Simulation summary

compound	space group	method	density ρ [g/cc]	⟨d_NN⟩ [Å]	lattice constant a [Å]	average of the 8 shortest interatomic distances from the Mn site [Å]
intermetallic HfPdMnGa	F-43m	DFT (r2SCAN)	11.38	2.688	6.207	2.688